Calculated properties

## bare cubic TaN(100), distorted, C atom (bonded to H and 2 C; one of 4 alike) of intact adsorbed benzotriazole, coverage 0.65 per nm²
PBEsol ΔSCF on r2SCAN+rVV10 geometries results
remark: not checked against measurements; the thin slab distorts; the surface is metastable, as it has a lower form; the slab is probably too thin, so it may be 0.4 eV off
core-level C 1s binding-energy shift (relative to C bonded to H and 2 C in gaseous benzotriazole, a mean over 4 such atoms, after adding the adsorbate-free surface's work function): -2.32 eV

## H/Ru(0001) (1 ML, fcc hollow), C atom (in a molecule with no bond to the surface; bonded to H and 2 C; one of 5 alike) of intact adsorbed aniline, adsorbed at an areal density of 0.99/nm²
RPBE ΔSCF on r2SCAN+rVV10 geometries results
remark: not checked against measurements
core-level C 1s binding-energy shift (relative to C bonded to H and 2 C in gaseous aniline, a mean over 5 such atoms, after adding the adsorbate-free surface's work function): -1.14 eV

## pristine copper (111) substrate, C atom (bonded to H, O and 2 C) of intact adsorbed AlMe2(OiPr), adsorbed at an areal density of 0.67/nm²
r2SCAN ΔSCF on r2SCAN+rVV10 geometries results
remark: not checked against measurements
core-level C 1s binding-energy shift (relative to C bonded to H, O and 2 C in gaseous AlMe2(OiPr), after adding the adsorbate-free surface's work function): -0.91 eV
initial-state part of the C 1s shift (relative to C bonded to H, O and 2 C in gaseous AlMe2(OiPr), after adding the adsorbate-free surface's work function): 1.06 eV
final-state (screening) part of the C 1s shift (relative to C bonded to H, O and 2 C in gaseous AlMe2(OiPr), after adding the adsorbate-free surface's work function): -1.97 eV

## Si0.5Ge0.5(100) with Si–OH and Ge–H on every dimer, alternating sides along the dimer row, C atom (in C5H13AlO; bonded to 3 H and Al; one of 2 alike) of reacted AlMe2(OiPr) (turned into C5H14AlO2 (with OH from the slab, on Si)), adsorbed at an areal density of 0.82/nm²
r2SCAN ΔSCF on r2SCAN+rVV10 geometries results
remark: not checked against measurements; one random arrangement of the alloy; other products may be lower
C 1s core-electron binding energy shift (ΔCEBE) relative to C attached to 3 H and Al in an isolated (CH3)2AlOCH(CH3)2 molecule: -1.76 eV
initial-state part of the C 1s shift (relative to C bonded to 3 H and Al in gaseous AlMe2(OiPr)): -0.64 eV
final-state C 1s core-level shift contribution relative to the C bonded to 3 H and Al in free AlMe2(OiPr) molecules: -1.12 eV

## amorphous HfO2 with a surface fluorine density of 6.7 nm⁻², C atom (bonded to 3 H and C; C-C 1.53 Å) of intact adsorbed Ru(EtCp)2, adsorbed at an areal density of 0.84/nm²
HSE06 ΔSCF on r2SCAN+rVV10 geometries results
remark: not checked against measurements; one small patch, and a learned potential made the glass; the surface is metastable, as it has a lower form
core-level C 1s binding-energy shift (relative to C bonded to 3 H and C in gaseous Ru(EtCp)2): 0.04 eV

## beta-Ga2O3 (010) (clean surface), C atom (bonded to O and 2 C, and to O of the surface) of intact adsorbed acetylacetone (enol), adsorbed at an areal density of 0.73/nm²
HSE06 ΔSCF on r2SCAN+rVV10 geometries results
remark: not checked against measurements; the surface is metastable, as it has a lower form; at best metastable, as a reacted form is lower; a bond of the surface opens
shift in carbon 1s binding energy from that of carbon bonded to O and 2 C in gaseous acetylacetone at heavy-atom distances of 1.31, 1.38 and 1.49 Å: 0.27 eV

## pristine aluminum (111) substrate, C atom (in C2H4; bonded to 2 H and C, and to Al of the surface; one of 2 alike) of the adsorbed product of the step Et* → CH2=CH2* + H* (earlier: Et is adsorbed alone), adsorbed at an areal density of 0.91/nm²
PBEsol ΔSCF on r2SCAN+rVV10 geometries results
remark: not checked against measurements; the product may have lower forms
C 1s CLS (reference: C bonded to 3 H and C in C2H6 gas, adsorbate-free surface WF added): -3.37 eV

## hydroxylated α-Al2O3(0001), with 15.3 bridging OH per nm², C atom (in a molecule with no bond to the surface; bonded to 2 H, N and C; one of 2 alike) of intact adsorbed SiMe3(NEt2), coverage 0.73 per nm²
PBEsol ΔSCF on r2SCAN+rVV10 geometries results
remark: not checked against measurements
core-level C 1s binding-energy shift (relative to C bonded to 2 H, N and C in gaseous SiMe3(NEt2)): -1.13 eV

## ZrO2(-111) (monoclinic, hydroxylated, bridging OH at 4.5 nm⁻²), C atom (bonded to H, O and C, and to O of the surface) of intact adsorbed MeCHO, adsorbed at an areal density of 0.75/nm²
PBEsol ΔSCF on r2SCAN+rVV10 geometries results
remark: not checked against measurements; a bond of the surface opens
core-level C 1s binding-energy shift (relative to C bonded to H, O and C in gaseous MeCHO): -1.58 eV

## SiO2 on the polar faces of 4H-SiC, C atom (bonded to 1 H at 1.10 Å and 3 Si at 1.86 to 1.87 Å; bonded to the added H; 1.0 Å into the 4H-SiC from the interface at the Si face (0001) of 4H-SiC) at a Si vacancy with added 2 H (charge 0; 3.0 Å into the 4H-SiC from the interface at the Si face (0001) of 4H-SiC) in a stack
HSE06 ΔSCF results
remark: atoms' shifts narrowly missed their lab check; one small model of the interface
C 1s binding energy shift with respect to the average in the interior of defect-free 4H-SiC: 0.34 eV

## bare Si(100) in the p(2×2) buckled-dimer reconstruction, C atom (in C5H7O; bonded to 3 H and C; one of 2 alike) of reacted acetylacetone (enol) (split into C5H7O (on Si) and OH (on Si)), adsorbed at an areal density of 0.85/nm²
HSE06 ΔSCF on r2SCAN+rVV10 geometries results
remark: not checked against measurements; other products may be lower; less sure, as electrons probably drifted into a level that the hole pulls down
C 1s BE shift relative to the free Hacac molecule (C bonded to 3 H and C), 2-atom average: -0.79 eV

## non-crystalline Si3N4 with 4.3 F and 4.3 NH terminations per nm², C atom (bonded to H and 2 C; one of 3 alike) of intact adsorbed pyridine, adsorbed at an areal density of 0.86/nm²
r2SCAN ΔSCF on r2SCAN+rVV10 geometries results
remark: not checked against measurements; one small patch, and a learned potential made the glass; the surface is metastable, as it has a lower form; less sure, as electrons probably drifted into a level that the hole pulls down
ΔE_B(C 1s) vs. C bonded to H and 2 C in pyridine gas, averaged over 3 such atoms: 0.39 eV
final-state (screening) part of the C 1s shift (relative to C bonded to H and 2 C in gaseous pyridine, a mean over 3 such atoms): -1.22 eV

## low quartz SiO2(10-10) with 7.6 vicinal hydroxyls per nm², C atom (in C5H16NSi, which has no bond to the surface; bonded to 3 H and N; one of 2 alike) of reacted SiMe3(NMe2) (turned into C5H16NSi (with H from the slab, with no bond to the surface)), adsorbed at an areal density of 0.76/nm²
r2SCAN ΔSCF on r2SCAN+rVV10 geometries results
remark: not checked against measurements; other products may be lower
C 1s binding energy shift vs. C bound to 3 H and N in gas-phase DMATMS: 0.99 eV
C 1s core-electron binding-energy shift excluding final-state relaxation, relative to C coordinated by 3 H and N in gas-phase SiMe₃(NMe₂): 1.73 eV
final-state contribution to the C 1s core-level shift relative to C bonded to 3 H and N in gas-phase SiMe3(NMe2): -0.74 eV

## pristine GaN(10-10), C atom (in C4H10AlO; bonded to 3 H and C; one of 2 alike) of reacted AlMe2(OiPr) (split into C4H10AlO (on Ga and N) and CH3 (on Ga)), adsorbed at an areal density of 1.01/nm²
HSE06 ΔSCF on r2SCAN+rVV10 geometries results
remark: not checked against measurements; other products may be lower
C 1s core-level shift (CLS) referenced to the C atom with 3 H and one C as neighbors in an isolated AlMe2(OiPr) molecule: -0.61 eV

## half-monolayer (2×1) phase of O in triply coordinated sites on Mo(110), C atom (bonded to H and 2 C; one of 5 alike) of intact adsorbed aniline, adsorbed at an areal density of 0.89/nm²
r2SCAN ΔSCF on r2SCAN+rVV10 geometries results
remark: not checked against measurements
core-level C 1s binding-energy shift (relative to C bonded to H and 2 C in gaseous aniline, a mean over 5 such atoms, after adding the adsorbate-free surface's work function): -0.39 eV
initial-state part of the C 1s shift (relative to C bonded to H and 2 C in gaseous aniline, a mean over 5 such atoms, after adding the adsorbate-free surface's work function): 1.48 eV
final-state (screening) part of the C 1s shift (relative to C bonded to H and 2 C in gaseous aniline, a mean over 5 such atoms, after adding the adsorbate-free surface's work function): -1.87 eV

## pristine iridium (111) substrate, C atom (in C2CoNO3; bonded to O and Co, and to Ir of the surface) of reacted Co(CO)3(NO) (split into C2CoNO3 (on Ir) and CO (on Ir)), adsorbed at an areal density of 0.98/nm²
RPBE ΔSCF on r2SCAN+rVV10 geometries results
remark: not checked against measurements; other products may be lower
C 1s BE shift (adsorbate-free surface WF added, ref. C bound to O and Co in Co(CO)3(NO) gas): -2.70 eV

## NH2/H-terminated AlN(10-10) (one NH2 on each top-layer Al, one H on each top-layer N), C atom (bonded to 3 H and In; one of 3 alike) of intact adsorbed InMe3, adsorbed at an areal density of 1.08/nm²
HSE06 ΔSCF on r2SCAN+rVV10 geometries results
remark: not checked against measurements
C 1s core-electron binding energy shift (ΔCEBE) from C attached to 3 H and one In in gaseous Me3In: -1.87 eV

## bare W(110), C atom (bonded to H and 2 C; one of 2 alike) of intact adsorbed MgCp2, coverage 0.88 per nm²
PBEsol ΔSCF on r2SCAN+rVV10 geometries results
remark: not checked against measurements; partly dissociated, with a bond stretched by over 18%
core-level C 1s binding-energy shift (relative to C bonded to H, 2 C and Mg in gaseous MgCp2, after adding the adsorbate-free surface's work function): -0.80 eV

## hydroxylated hexagonal La2O3(0001) (10.0 OH/nm²), C atom (in C2H6AlO; bonded to 2 H, C and Al) of the adsorbed product of the step O-AlEt2* + H2O → O-AlEt(OH)* + C2H6 (earlier: AlEt3 monomer binds at O-H and loses Et as C2H6), adsorbed at an areal density of 0.83/nm²
PBEsol ΔSCF on r2SCAN+rVV10 geometries results
remark: not checked against measurements; one of several forms of this termination; the surface is metastable, as it has a lower form; the product may have lower forms; a little less sure, as it converged slowly
C 1s binding energy shift relative to C bonded to 2 H, C and Al in gas-phase triethylaluminum: -1.54 eV

## bare wurtzite ZnO(10-10) surface, C atom (in C2H5Zn; bonded to 3 H and C) of the adsorbed product of the step ZnEt2 → ZnEt* + Et*, adsorbed at an areal density of 0.75/nm²
HSE06 ΔSCF on r2SCAN+rVV10 geometries results
remark: not checked against measurements; the product may have lower forms
C 1s BE shift relative to C bonded to 3 H and C in isolated gas-phase DEZ: -0.29 eV

## bare NiSi(010), in the setting Pnma, whose b is the shortest axis, C atom (bonded to H and 2 C, and to Si of the surface; one of 2 alike) of intact adsorbed CoCp(CO)2, coverage 0.89 per nm²
RPBE ΔSCF on r2SCAN+rVV10 geometries results
remark: not checked against measurements; the thin slab distorts; the surface is metastable, as it has a lower form; partly dissociated, with a bond stretched by over 18%
core-level C 1s binding-energy shift (relative to C bonded to H, 2 C and Co in gaseous CoCp(CO)2, after adding the adsorbate-free surface's work function): -2.40 eV

## h-BN in P63/mmc, C on B's site next to O on N's site, at the measured lattice, charge 0, atom: C with 2 N at 1.40 Å, part of the defect
PBEsol ΔSCF on r2SCAN geometries results
remark: such values missed their lab check
C 1s core-level binding energy shift relative to substitutional C on the N site in charge state -1: 5.54 eV

## bare anatase TiO2(101), C atom (bonded to 3 H and C) of intact adsorbed EtSH, coverage 0.86 per nm²
HSE06 ΔSCF on r2SCAN+rVV10 geometries results
remark: not checked against measurements
C 1s CLS (reference: C bonded to 3 H and C in gas-phase C2H5SH): -0.45 eV